Q: What does r²SCAN give for Ca2InGaN2 (space group P4mm)?
A: The bulk modulus is 80 GPa.

Q: What does r²SCAN give for LaHfNbO6 (space group P-31c)?
A: The bulk modulus is 142 GPa.

Q: What does r²SCAN give for SnAs3 (space group R-3m)?
A: The bulk modulus is 44 GPa.

Task: estimate the r2SCAN+rVV10 result for scandium sesquitelluride (Sc2Te3) (space group R-3c).
Answer: bulk modulus 54 GPa

Q: What does r2SCAN+rVV10 give for Sr4PbTe5 (space group I4/mmm)?
A: The bulk modulus is 38 GPa.

Task: estimate the r²SCAN result for Y4Cu3Al (space group Pmm2).
Answer: bulk modulus 68 GPa

Task: estimate the r2SCAN+rVV10 result for Ba8Pt3P (space group R-3m).
Answer: bulk modulus 16 GPa

Q: What does r²SCAN give for Ti4Ge2CN (space group P-3m1)?
A: The bulk modulus is 175 GPa.

Q: What does r2SCAN+rVV10 give for BaSr2As4 (space group Fdd2)?
A: The bulk modulus is 40 GPa.

Q: What does r²SCAN give for ScMgCuZn (space group F-43m)?
A: The bulk modulus is 81 GPa.

Q: What does r2SCAN+rVV10 give for C3H10N9NaO5 (space group Pc)?
A: The bulk modulus is 27 GPa.

Q: What does r²SCAN give for Mg2AgZn6 (space group C2/m)?
A: The bulk modulus is 75 GPa.